Calculated properties

We ran r²SCAN+D3(BJ) on NbSn (space group Cmcm, orthorhombic) and found that its calculated VBM–CBM gap is 0.0 eV.
We ran HSE on Ba$_2$SrMnS$_5$O (space group I4mm, tetragonal) and found that its calculated VBM–CBM gap is 0.0 eV.
When Zr$_2$CoPtCu$_2$Al$_2$ (space group P$\bar{4}$m2, tetragonal) is calculated with GGA-PBEsol, the calculated VBM–CBM gap is 0.0 eV.
We ran HSE on a (11-20) film of Cs3K2AuAs2 (about 9 Å thick (on the ordered crystal's own axes), with Ag for the outermost Au) and found that its calculated VBM–CBM gap is 0.6 eV.
We ran sX-LDA on ordered Al$_{0.5}$Ga$_{0.5}$Sb$_{0.5}$As$_{0.5}$ (space group Cmmm, orthorhombic) and found that its calculated VBM–CBM gap is 0.6 eV.
When Cd3HgBeSTe4 (space group Pm) is calculated with HSE, the calculated VBM–CBM gap is 1.1 eV.
When a (100) slab of BaRhGe$_3$ (space group I4mm, tetragonal) (4.5 Å thick) is calculated with PBEsol+DMFT, the calculated VBM–CBM gap is 0.0 eV.
We ran HSE on Cd3ZnS3Te (space group Pm) and found that its calculated VBM–CBM gap is 1.8 eV.
When the (100) surface of SrPtGa3 (space group Cmcm) (12.6 Å film) is calculated with HSEsol, the calculated VBM–CBM gap is 0.0 eV.
When a (100) slab of NaLaTiO$_4$ (space group P4/nmm, tetragonal) (7.5 Å thick) is calculated with HSE12s, the calculated VBM–CBM gap is 4.8 eV.
When Zr$_2$AuZn (space group P4/mmm, tetragonal) is calculated with HSE, the calculated VBM–CBM gap is 0.0 eV.
When the (110) surface of Sc2HfCu (space group P4/mmm) (4.4 Å film) is calculated with r²SCAN, the calculated VBM–CBM gap is 0.0 eV.
When ordered Cs$_{0.2}$Rb$_{0.8}$F (space group C2/m, monoclinic) is calculated with HSE, the calculated VBM–CBM gap is 7.4 eV.
When BrN3Pb (010) (space group Pnma) (4.2 Å thick film) is calculated with HISS, the calculated VBM–CBM gap is 4.2 eV.
We ran HSE on a two-dimensional crystal of SnSiTe$_3$ (space group P$\bar{3}$1m, trigonal) (2-layer stack) and found that its calculated VBM–CBM gap is 0.0 eV.
We ran r²SCAN on a (101) slab of CaY$_5$Ru$_4$ (space group P4/mmm, tetragonal) (10.0 Å thick) and found that its calculated VBM–CBM gap is 0.0 eV.